Computed values

With PBEsol ΔSCF on r²SCAN+rVV10 geometries, we obtain for a C atom (in C8H8O2Ru; bonded to O and Ru; one of 2 alike) of the adsorbed product of the step Ru(chd)(CO)3 → Ru(chd)(CO)2* + CO (chd = 1,3-cyclohexadiene) on NH2/NH-terminated β-Si3N4(0001) with 6.0 NH2 nm⁻² and 6.0 NH nm⁻² (coverage 0.67 per nm²) (remark: its lab check passed, but had no case like this; the product may have lower forms) a C 1s core ionization energy (relative to the vacuum level of the surface with no adsorbate, calibrated using one experimental peak) of 290.55 eV.

With DFT-HSE06, we obtain for a manganese-for-silicon substitution in zinc blende Si0.5Ge0.5 (F-43m) (an ordered alloy, in its lowest form at each charge) (remark: not checked against measurements) a relaxation volume in charge state -2 with the Fermi level at the valence band maximum of 8.8 Å^3, a trace of the relaxation volume tensor for q = -2, EF at the CBM of 14.5 Å^3, a dΔE_f/dε for (001) in-plane biaxial strain (positive in tension), q = -2, εF = 0 at the VBM of -61 meV/% and a formation energy change per unit tensile strain under [110] uniaxial stress, q = -2, EF at the valence band maximum of -29 meV/%.